amorphous InGaZnO4 of low density (4.75 g/cm³), O atom (bonded to 2 In and 1 Zn; 1.70 Å from the defect) at interstitial H (charge +1; as a hydroxyl; nearest metals Ga at 2.5 Å, Ga at 2.5 Å, Zn at 2.6 Å, In at 2.9 Å and In at 3.2 Å) | DFT (r2SCAN) (remark: not checked against measurements; a learned potential made the glass; the structure isn't a minimum in HSE06; without the cell's charged background, about 0.2 eV higher per unit of positive charge; with the core hole its sign may differ) | initial-state O 1s binding-energy shift (relative to its element's mean in the defect-free film) 0.32 eV | initial-state O 1s binding-energy shift (relative to the same atom without the defect) 0.70 eV
amorphous In-Ga-Zn-O (In:Ga:Zn = 1:1:2), O atom (bonded to 1 In, 1 Ga and 2 Zn; 2.19 Å from the defect) at interstitial H (charge +1; as a hydroxyl; nearest metals In at 2.5 Å, In at 2.6 Å, Zn at 2.7 Å, In at 2.8 Å and Zn at 2.8 Å) | DFT (r2SCAN) (remark: not checked against measurements; a learned potential made the glass; without the cell's charged background, about 0.2 eV higher per unit of positive charge; with the core hole its sign may differ) | initial-state O 1s binding-energy shift (relative to its element's mean in the defect-free film) 0.38 eV | initial-state O 1s binding-energy shift (relative to the same atom without the defect) 0.12 eV